DFT results

Task: estimate the Boltzmann equation in r²SCAN+U result for O'3-sodium nickelate (temperature: 300, grain: 20).
Answer: r2SCAN+U BTE mode-averaged phonon linewidth normalized by frequency at 300 K 1.64 % and κC/(κP + κC) at T = 300 K (r2SCAN+U phonon BTE) 1.25 %

Task: estimate the r²SCAN+rVV10 result for AgMg2InSe4 [Cm].
Answer: modulus of rigidity (G) 14 GPa and elastic modulus 38 GPa